Simulation summary

r2SCAN with spin–orbit coupling gives Hf₂CuGe₄ (hafnium copper germanide) (space group Cmcm, no. 63) (r2SCAN-optimized geometry with lattice parameters c < a < b) a G/A (ballistic) across (111) of 0.342 ×10¹⁵ S/m².